Within mBEEF, In4SiS4 (Cc) (+2% uniaxial strain along [010]) is found to have a calculated electronic band gap of 0.82 eV.